rhombohedral CO<sub>2</sub> (R-3c); r²SCAN+rVV10 shifted to the HSE06 gap; energy at which direct absorption first reaches 1 per micrometre 9.39 eV; theoretical excess of the optical onset over the energy gap 0.89 eV; energy at which direct absorption first reaches 10 per micrometre 9.76 eV; α<sub>dir</sub>(589 nm) 0.00 per μm; ideal PCE at 0.5 μm absorber thickness (direct transitions only) 0.0 %
triclinic Ta<sub>2</sub>CrCa<sub>2</sub>O<sub>8</sub> (P-1); r²SCAN+U shifted to the HSE06 gap; energy at which direct absorption first reaches 1 per micrometre 3.55 eV; theoretical excess of the optical onset over the energy gap 0.03 eV; energy at which direct absorption first reaches 10 per micrometre 4.35 eV; α<sub>dir</sub>(589 nm) 0.00 per μm; ideal PCE at 0.5 μm absorber thickness (direct transitions only) 0.6 %
orthorhombic Ti<sub>3</sub>Y<sub>2</sub>O<sub>9</sub> (Pnma); r²SCAN shifted to the HSE06 gap; energy at which direct absorption first reaches 1 per micrometre 4.08 eV; theoretical excess of the optical onset over the energy gap 0.20 eV; energy at which direct absorption first reaches 10 per micrometre 4.21 eV; α<sub>dir</sub>(589 nm) 0.00 per μm; ideal PCE at 0.5 μm absorber thickness (direct transitions only) 0.0 %
monoclinic SnZn<sub>3</sub>F<sub>8</sub> (Cm); r²SCAN shifted to the HSE06 gap; energy at which direct absorption first reaches 1 per micrometre 5.50 eV; theoretical excess of the optical onset over the energy gap 0.49 eV; energy at which direct absorption first reaches 10 per micrometre 5.64 eV; α<sub>dir</sub>(589 nm) 0.00 per μm; ideal PCE at 0.5 μm absorber thickness (direct transitions only) 0.0 %
hexagonal La<sub>3</sub>NaGeS<sub>7</sub> (P6<sub>3</sub>); r²SCAN shifted to the HSE06 gap; energy at which direct absorption first reaches 1 per micrometre 3.39 eV; theoretical excess of the optical onset over the energy gap 0.45 eV; energy at which direct absorption first reaches 10 per micrometre 3.59 eV; α<sub>dir</sub>(589 nm) 0.00 per μm; ideal PCE at 0.5 μm absorber thickness (direct transitions only) 2.0 %
monoclinic HgN<sub>3</sub> (P2<sub>1</sub>/c); r²SCAN+rVV10 shifted to the HSE06 gap; energy at which direct absorption first reaches 1 per micrometre 3.22 eV; theoretical excess of the optical onset over the energy gap 0.10 eV; energy at which direct absorption first reaches 10 per micrometre 3.55 eV; α<sub>dir</sub>(589 nm) 0.00 per μm; ideal PCE at 0.5 μm absorber thickness (direct transitions only) 2.6 %
monoclinic ZnTl<sub>2</sub>Br<sub>4</sub> (P2<sub>1</sub>/m); r²SCAN shifted to the HSE06 gap+SOC; energy at which direct absorption first reaches 1 per micrometre 3.84 eV; theoretical excess of the optical onset over the energy gap 0.07 eV; energy at which direct absorption first reaches 10 per micrometre 4.25 eV; α<sub>dir</sub>(589 nm) 0.00 per μm; ideal PCE at 0.5 μm absorber thickness (direct transitions only) 0.2 %
InPO4·2H2O (P21/c); r²SCAN shifted to the HSE06 gap; energy at which direct absorption first reaches 1 per micrometre 6.84 eV; theoretical excess of the optical onset over the energy gap 0.81 eV; energy at which direct absorption first reaches 10 per micrometre 7.57 eV; α<sub>dir</sub>(589 nm) 0.00 per μm; ideal PCE at 0.5 μm absorber thickness (direct transitions only) 0.0 %
CH3O4PZn (R-3); r²SCAN+rVV10 shifted to the HSE06 gap; energy at which direct absorption first reaches 1 per micrometre 6.94 eV; theoretical excess of the optical onset over the energy gap 0.14 eV; energy at which direct absorption first reaches 10 per micrometre 7.77 eV; α<sub>dir</sub>(589 nm) 0.00 per μm; ideal PCE at 0.5 μm absorber thickness (direct transitions only) 0.0 %
monoclinic ScK<sub>2</sub>CsF<sub>6</sub> (P2<sub>1</sub>/c); r²SCAN shifted to the HSE06 gap; energy at which direct absorption first reaches 1 per micrometre 8.64 eV; theoretical excess of the optical onset over the energy gap 0.25 eV; energy at which direct absorption first reaches 10 per micrometre 9.29 eV; α<sub>dir</sub>(589 nm) 0.00 per μm; ideal PCE at 0.5 μm absorber thickness (direct transitions only) 0.0 %
rhombohedral PmAgNa<sub>2</sub>Br<sub>6</sub> (R3); r²SCAN+rVV10 shifted to the HSE06 gap (remark: 4f levels left out); energy at which direct absorption first reaches 1 per micrometre 4.65 eV; theoretical excess of the optical onset over the energy gap 0.18 eV; energy at which direct absorption first reaches 10 per micrometre 4.81 eV; α<sub>dir</sub>(589 nm) 0.00 per μm; ideal PCE at 0.5 μm absorber thickness (direct transitions only) 0.0 %
orthorhombic AlCaSr<sub>2</sub>O<sub>4</sub>F (Fmmm); r²SCAN shifted to the HSE06 gap; energy at which direct absorption first reaches 1 per micrometre 6.64 eV; theoretical excess of the optical onset over the energy gap 0.54 eV; energy at which direct absorption first reaches 10 per micrometre 7.26 eV; α<sub>dir</sub>(589 nm) 0.00 per μm; ideal PCE at 0.5 μm absorber thickness (direct transitions only) 0.0 %
monoclinic YAgLiCl<sub>5</sub> (C2/c); r²SCAN+rVV10 shifted to the HSE06 gap; energy at which direct absorption first reaches 1 per micrometre 5.47 eV; theoretical excess of the optical onset over the energy gap 0.51 eV; energy at which direct absorption first reaches 10 per micrometre 5.70 eV; α<sub>dir</sub>(589 nm) 0.00 per μm; ideal PCE at 0.5 μm absorber thickness (direct transitions only) 0.0 %
orthorhombic GaLiOS (Pmc2<sub>1</sub>); r²SCAN shifted to the HSE06 gap; energy at which direct absorption first reaches 1 per micrometre 4.66 eV; theoretical excess of the optical onset over the energy gap 0.30 eV; energy at which direct absorption first reaches 10 per micrometre 5.21 eV; α<sub>dir</sub>(589 nm) 0.00 per μm; ideal PCE at 0.5 μm absorber thickness (direct transitions only) 0.0 %
rhombohedral ordered SrSe<sub>0.5</sub>S<sub>0.5</sub> (R3m); r²SCAN+rVV10 shifted to the HSE06 gap; energy at which direct absorption first reaches 1 per micrometre 3.73 eV; theoretical excess of the optical onset over the energy gap 0.45 eV; energy at which direct absorption first reaches 10 per micrometre 3.97 eV; α<sub>dir</sub>(589 nm) 0.00 per μm; ideal PCE at 0.5 μm absorber thickness (direct transitions only) 0.4 %
C4H5AgN2 (P21/c); r²SCAN+rVV10 shifted to the HSE06 gap; energy at which direct absorption first reaches 1 per micrometre 4.74 eV; theoretical excess of the optical onset over the energy gap 0.16 eV; energy at which direct absorption first reaches 10 per micrometre 5.05 eV; α<sub>dir</sub>(589 nm) 0.00 per μm; ideal PCE at 0.5 μm absorber thickness (direct transitions only) 0.0 %